| Formula | Symmetry | Case | Theory | Result |
|---|---|---|---|---|
| TiCo | Pm-3m, No. 221 | - | PBE | density of states within about 0.2 eV of the Fermi energy 0.929 states/eV per atom; Fermi-surface average of v_F 3.494 10⁵ m/s; maximum site-projected spin moment 0.884 μB |
| PtCu2 | P2_1/m, No. 11 | (010) face, film thickness 5.4 Å | PBEsol | density of states within about 0.2 eV of the Fermi energy 0.499 states/eV per atom |
| BaSi2 | P6/mmm | (11-20) surface, 10.3 Å film | PBE+D3 | density of states within about 0.2 eV of the Fermi energy 0.271 states/eV per atom |
| Ru2CoSn | Fm-3m, No. 225 | - | r²SCAN | density of states within about 0.2 eV of the Fermi energy 0.768 states/eV per atom; Fermi-surface average of v_F 3.666 10⁵ m/s; spin polarisation of the electronic states near the Fermi level -60.30 %; maximum site-projected spin moment 2.406 μB |